DFT-r2SCAN gives hexagonal BaHgSn in P63/mmc a magnetization M of 0.00 μB/atom.
DFT-r2SCAN gives trigonal Ca4Ga2As2S3 in P-3m1 a magnetization M of 0.00 μB/atom.
DFT-r2SCAN predicts that tetragonal CdZn4Se5 in I-4m2 has a magnetization M of 0.00 μB/atom.
r2SCAN+rVV10 predicts that cubic Li3Hg4 in I-43d has a magnetization M of 0.00 μB/atom.
DFT-r2SCAN predicts that orthorhombic NbRhSb in Pnma has a magnetization M of 0.00 μB/atom.
DFT-r2SCAN predicts that scheelite-type ScVO4 in I41/a has a magnetization M of 0.00 μB/atom.
DFT-r2SCAN predicts that orthorhombic BaPoO3 in Imma has a magnetization M of 0.00 μB/atom.
DFT-PBEsol gives cubic Sc2H3 in Pn-3m a magnetization M of 0.00 μB/atom.
DFT-HSE06 gives trigonal Li3CoF5 in P3 a magnetization M of 0.11 μB/atom.
DFT-PBEsol gives orthorhombic PtAlGe in Pnma a magnetization M of 0.00 μB/atom.
rev-vdW-DF2 gives rhombohedral BiSb2TeBr in R3m a magnetization M of 0.00 μB/atom.
DFT-PBEsol predicts that SnTe2 in P-3m1 has a magnetization M of 0.00 μB/atom.
DFT-r2SCAN gives hexagonal MgZn in P63/mmc a magnetization M of 0.00 μB/atom.
DFT-r2SCAN gives monoclinic BaTeS3 in P21/m a magnetization M of 0.00 μB/atom.
r2SCAN+rVV10 gives trigonal Li4CaSn4Te7 in P3m1 a magnetization M of 0.00 μB/atom.
r2SCAN+rVV10 predicts that tetragonal SrAl2S4 in I422 has a magnetization M of 0.00 μB/atom.
DFT-r2SCAN predicts that tetragonal MgPd2H2 in I4/mmm has a magnetization M of 0.00 μB/atom.
DFT-PBE gives cubic AuSiAs in P213 a magnetization M of 0.00 μB/atom.
DFT-r2SCAN predicts that rhombohedral Sc2CO in R-3m has a magnetization M of 0.00 μB/atom.
DFT-r2SCAN gives half-Heusler TiPtGe in F-43m a magnetization M of 0.00 μB/atom.
r2SCAN+rVV10 predicts that CsSb2ClF6 in Cm has a magnetization M of 0.00 μB/atom.
DFT-PBEsol predicts that tetragonal MgRh4Al3 in P4/mmm has a magnetization M of 0.00 μB/atom.
DFT-r2SCAN gives monoclinic Li2Zn2SiTe5 in C2 a magnetization M of 0.00 μB/atom.
r2SCAN+rVV10 gives NaSnCl3 in Pnma a magnetization M of 0.00 μB/atom.
DFT-r2SCAN predicts that tetragonal AgO in P4/mbm (remark: the magnetic order is undecided) has a magnetization M of 0.10 μB/atom.
r2SCAN+rVV10 gives orthorhombic Pd4PbSb2As in Imm2 a magnetization M of 0.00 μB/atom.
DFT-r2SCAN gives orthorhombic NaLi3Ge2 in Pnma a magnetization M of 0.00 μB/atom.
r2SCAN+rVV10 gives monoclinic Rb2TlAgBr6 in P21/c a magnetization M of 0.00 μB/atom.
DFT-r2SCAN gives cubic La2TcH6 in Fm-3m a magnetization M of 0.00 μB/atom.
r2SCAN+rVV10 gives RaHfS3 in I4/mcm a magnetization M of 0.00 μB/atom.
DFT-PBEsol predicts that rhombohedral Pd3Si in R-3c has a magnetization M of 0.00 μB/atom.
DFT-PBEsol gives tetragonal Li9Nb3Cd2 in P4/mmm a magnetization M of 0.00 μB/atom.